First-principles data

We ran r²SCAN+rVV10//rev-vdW-DF2 on the reaction Pt(CH3)2(Cp)* → Pt(CH3)2* + (Cp)* on Si-terminated PtSi(011) (axes b < a < c) (remark: this method puts whole depositions too far uphill; a pose with a barely broken bond is lower) and found that its reaction energy (each species adsorbed separately) is -0.66 eV.

When a C atom (in C3H9Si; bonded to 3 H and Si; one of 3 alike) of the adsorbed product of the step SiMe3(NMe2) → SiMe3* + NMe2* on bare (0001)-oriented ruthenium surface (adsorption density 0.99 nm⁻²) is calculated with PBEsol ΔSCF on r²SCAN+rVV10 geometries (remark: not checked against measurements; the product may have lower forms), the core-level C 1s binding-energy shift (relative to C bonded to 3 H and Si in gaseous SiMe3(NMe2), after adding the adsorbate-free surface's work function) is -1.25 eV.

When hexagonal close-packed rhenium is calculated with RPBE (remark: the lattice has imaginary phonons at 295 K in one or more functionals), the lattice constant a is 2.785 Å and the lattice constant c is 4.500 Å. In the lab, it shows a = 2.76, c = 4.46 Å (hexagonal).

We ran RPBE-D3//r²SCAN+rVV10 on InMe3 adsorbed on GaN(0001), with NH2 on three in four of the top Ga atoms and NH3 on the rest (coverage 0.95 per nm², intact) (remark: not checked against measurements; the slab has an unscreened polarization field) and found that its adsorption energy (negative if bound) is -0.73 eV.

When the initial uptake of tricarbonyl(trimethylenemethane)ruthenium after the inhibitor (dimethylamino)trimethylsilane (100 Pa; a full layer wherever it stays) on bare Ru(0001) versus amorphous SiO2 with 4.1 Si-CH3 per nm² (precursor partial pressure 10 Pa) is calculated with transition-state theory on rev-vdW-DF2//r²SCAN+rVV10 (no better than guessing on published processes) (remark: this method missed its lab check on sticking probabilities; first steps on ideal surfaces, not a film's selectivity; one patch of a glass that a learned potential made; the slab may have a lower form; this approach missed its lab check on selectivity; uptake on Ru(0001) is rough; uptake on methylated SiO2 may be too low), the log10 of the uptake rate on Ru(0001) over that on methylated SiO2 (150 °C) is 0.4, the log10 of the uptake rate on Ru(0001) over that on methylated SiO2 (250 °C) is -0.3 and the log10 of the uptake rate on Ru(0001) over that on methylated SiO2 (350 °C) is -0.8.

When the substitutional Al-Si pair (both on Cu sites) in copper (Cu) in Fm-3m (cell with 108 lattice sites, actual separation 2.70 Å, nominal site separation 2.53 Å, 4 mutual host neighbours) is calculated with PBEsol on rescaled r²SCAN geometries (remark: the same calculation in r2SCAN missed its lab check on indium's pairs in Cu and Ag), the binding energy (positive if they attract) is -0.169 eV.

We ran ωB97X-D3(BJ) on gaseous SnHBr2⁻ (singlet, anion of: dibromohydridotin) and found that its harmonic wavenumber (mode 1 of 6 in ascending order) is 66 cm-1, its harmonic wavenumber (mode 2 of 6 in ascending order) is 196 cm-1, its harmonic wavenumber (mode 3 of 6 in ascending order) is 208 cm-1, its harmonic wavenumber (mode 4 of 6 in ascending order) is 547 cm-1, its harmonic wavenumber (mode 5 of 6 in ascending order) is 557 cm-1 and its harmonic wavenumber (mode 6 of 6 in ascending order) is 1663 cm-1.

We ran r²SCAN-D4/SMD//B3LYP-D4 on the aqueous cleavage of the Ge-O bond of GeH2(SiH3)-OH (a cluster model of SiGe) by H3PO4 (3 further explicit waters, etchant at 1 mol/L, an alternative to the lowest path found, associative path) (remark: this method missed its lab check; rough, as a constrained structure stands in for a saddle) and found that its Gibbs energy barrier at 25 °C (largest rise from the reactants or any minimum reached first) is 53.5 kJ/mol.

When the reaction MoO2(acac)2* → MoO(acac)2* + O* on Mo(321) (acac: acetylacetonate) is calculated with harmonic transition-state theory on r²SCAN+rVV10//rev-vdW-DF2 (remark: the same calculation in rev-vdW-DF2 missed its lab check on barriers; the barrier may be far too high, as the path may not begin at the reactant's lowest pose), the log10 of the forward rate constant in s⁻¹ (200 °C) is -4.6, the log10 of the forward rate constant in s⁻¹ (300 °C) is -1.5, the log10 of the forward rate constant in s⁻¹ (400 °C) is 0.6, the log10 of the backward rate constant in s⁻¹ (300 °C, per site at unit coverages) is -18.0 and the log10 of the reaction probability per collision from the gas (300 °C) is 0.0.

When Cl_i diffusion in copper dialuminide (CuAl2) in I4/mcm (along [001], the fastest diffusion direction, p(HCl) = p(H2) = 1 bar, assuming a dilute solution and no compound formation) is calculated with RPBE + harmonic transition-state theory on rescaled r²SCAN geometries and vibrations (remark: not checked against measurements), the log10 of the permeability in atoms/(m s) (100 °C) is -24.3, the log10 of the permeability in atoms/(m s) (400 °C) is -5.8 and the log10 of the permeability in atoms/(m s) (800 °C) is 2.8.

When an In atom (neighbours O at 2.05, 2.06, 2.10, 2.22 and 2.42 Å; nearest metal Zn at 2.92 Å; 4.22 Å from the defect) at interstitial H (charge 0; as H on metal; nearest metals Zn at 1.7 Å, Zn at 1.7 Å, Zn at 2.4 Å, Zn at 2.5 Å and Zn at 2.9 Å) in amorphous indium-zinc oxide (1:5 In:Zn) is calculated with HSE06 on r²SCAN geometries (remark: a learned potential made the glass; the structure isn't a minimum in HSE06; this form is never the stable one in HSE06), the net s spin on the atom (in its PAW sphere) is -0.001 electrons, the net p spin on the atom (in its PAW sphere) is 0.001 electrons and the net d spin on the atom (in its PAW sphere) is 0.001 electrons.

When the reaction Al-N + NH3 → Al-NH2 + H-N of one molecule with one Al-N bond in a-AlN (one site picked for a low TS, d(Al–N) = 2.06 Å, CN(attacked Al) = 5 N, CN(leaving N) = 4 Al, ∠Al–N–Al = 99°, 116°, 137° to the bond) is calculated with PBE0-D3(BJ) on r²SCAN+rVV10 geometries (remark: a learned potential made the glass), the calculated gap of the cell at Γ (before the molecule comes) is 4.21 eV, the calculated gap of the cell at Γ (with the molecule beside it, before it reacts) is 4.28 eV, the calculated gap of the cell at Γ (at the transition state) is 4.28 eV and the calculated gap of the cell at Γ (in the product) is 4.27 eV.

When the F_Si defect 0.7 Å beneath the Si/Ti-terminated (210) surface of TiSi (axes b < c < a, F relaxes off the site) is calculated with rev-vdW-DF2, the height of F above the clean surface's top atoms is 0.33 Å, the displacement of F from the lattice site is 1.39 Å, the distance from F to the nearest Ti is 2.00 Å, the Bader charge of F is -0.77 e and the largest displacement of a host atom is 0.12 Å.

When an O atom (bonded to 2 In and 1 Zn; 3.55 Å from the defect) at interstitial H (charge -1; as a hydroxyl; nearest metals Ga at 2.4 Å, Zn at 2.6 Å, In at 2.7 Å, Ga at 2.8 Å and In at 2.9 Å) in amorphous In-Ga-Zn-O (In:Ga:Zn = 3:2:1) is calculated with DFT (r2SCAN) (remark: such values missed their lab check; a learned potential made the glass; it may ionize in a larger cell; metals trap two of the electrons, and in HSE06 such forms are almost never as stable as charge +1), the quadrupole coupling C_Q of ¹⁷O is 5.62 MHz and the field-gradient asymmetry η is 0.54.

We ran r²SCAN-D4//ωB97X-D3(BJ) on the gas-phase reaction SiCl3(CH2CH2CH3) + cyclo[NHSiH2NHSiH2] → SiCl2(CH2CH2CH3)(NHSiH2NHSiH2Cl) (second reactant: a molecular model of a silazane ring of two Si; surface modeled: silicon nitride) (remark: not checked against measurements; a structure keeps a stray imaginary mode; part of the path wasn't followed, so the barrier may be higher) and found that its activation enthalpy at 298 K (from separated reactants, singlet path) is 31.9 kJ/mol.

When the reaction O-[C3H9Si]* + HfCp2Cl2 → O-Hf(C5H5)2Cl* + [C3H9Si]Cl (HfCp2Cl2 = dichlorobis(cyclopentadienyl)hafnium) at a full inhibitor layer of (dimethylamino)trimethylsilane (bound by SiMe3(NMe2) + H* → SiC3H9* + C2H7N; 2.5 per nm²) on amorphous HfO2 surface with an OH density of 6.7 nm⁻² (slab cell with a surface area of 1.19 nm²) is calculated with HSE06-D3(BJ)//r²SCAN+rVV10 (remark: not checked against measurements; one patch of a glass that a learned potential made), the reaction energy (from the separated reactants to the separated products) is 0.12 eV.